Task: estimate the SCAN+rVV10 result for Ba2MgAs2 (space group Cmc21) (remark: doubtful: it includes the strain energy of another functional's geometry).
Answer: ΔE_f -1.22 eV atom⁻¹

Task: estimate the HSE06 result for Ti3Ir2Ge3 (space group P-62m, no. 189) (remark: doubtful: it includes the strain energy of another functional's geometry).
Answer: ΔE_f -0.73 eV atom⁻¹

Task: estimate the r2SCAN+SOC result for CuSn2 (space group Pnma) (remark: doubtful: it includes the strain energy of another functional's geometry).
Answer: ΔE_f 0.12 eV atom⁻¹

Q: What does rev-vdW-DF2 give for RuPt4Pd (space group P4/mmm) (remark: doubtful: it includes the strain energy of another functional's geometry)?
A: The ΔE_f is -0.02 eV atom⁻¹.

Q: What does GGA-PBEsol give for LaPt4Ga6 (space group P-6m2)?
A: The ΔE_f is -0.80 eV atom⁻¹.

Task: estimate the r2SCAN+SOC result for La4Au2Ag3 (space group P-3m1, no. 164) (remark: doubtful: it includes the strain energy of another functional's geometry).
Answer: ΔE_f -0.51 eV atom⁻¹

Task: estimate the r²SCAN result for MgHgZn2Te2Se2 (space group C2, no. 5).
Answer: ΔE_f -0.70 eV atom⁻¹

Task: estimate the PET-OMat-S (machine-learned potential) result for CaAg2Sn (space group Pmmn) (remark: doubtful: it relaxed to a cell whose proportions differ from the given one's by over 8%).
Answer: ΔE_f -0.35 eV atom⁻¹

Q: What does SevenNet-l3i5 (machine-learned potential) give for Mg4Pb4Te3SSe4 (space group P1, no. 1)?
A: The ΔE_f is -0.75 eV atom⁻¹.

Q: What does GGA-PBEsol give for Ta2MoCrN4 (space group P-6m2, no. 187)?
A: The ΔE_f is -0.82 eV atom⁻¹.

Q: What does PET-OMat-S (machine-learned potential) give for Ti5WRu6 (space group Immm, no. 71)?
A: The ΔE_f is -0.58 eV atom⁻¹.

Task: estimate the MACE-MPA-0 (machine-learned potential) result for ZrTaC2 (space group P4/nmm, no. 129).
Answer: ΔE_f -0.78 eV atom⁻¹